First-principles data

[r²SCAN+SOC] BaZnAlSi2 in I-4m2: density of states within about 0.2 eV of the Fermi level = 0.368 states/eV per atom
[optPBE-vdW] BaPt2Al2 in I4/mmm: volume = 22.1 Å³ per atom
[LDA] ordered Mg0.5Zn0.5O in #65, external pressure of 4.5 GPa: volume = 11.6 Å³ per atom
[HISS] NiIrCo2 in #22 (remark: doubtful: the cell isn't fully relaxed): calculated band gap = 0.00 eV
[PET-OMAD-S (machine-learned potential)] ordered In0.25Al0.75Sb in #121, +2% biaxial strain parallel to (100), zero out-of-plane strain: energy relative to the unstrained cell = 7.492 meV/atom, mean in-plane stress, positive in tension = 1.943 GPa
[SOGGA] TaNi2In in #225: density of states within about 0.2 eV of the Fermi level = 0.580 states/eV per atom, mean Fermi velocity = 3.664 10⁵ m/s
[GFN1-xTB (tight binding)] ordered GaP0.25As0.5Sb0.25 in #160: lowest optical phonon at the zone centre (negative if imaginary) = 27.31 cm⁻¹
[PBEsol] InGa4P5 in R3m: volume = 21.1 Å³ per atom
[HSE06] W7Ru in #12: calculated band gap = 0.00 eV
[HSEsol] IrPt in #51: calculated band gap = 0.00 eV
[GW (G₀W₀@r²SCAN)] ordered KMg0.5Cd0.5P in #115: calculated band gap = 1.92 eV
[PBEsol] alpha-Ta2C, shear strain of +3.6% between the [11-20] and [1-100] directions: lowest optical phonon at the zone centre (negative if imaginary) = 120.0 cm⁻¹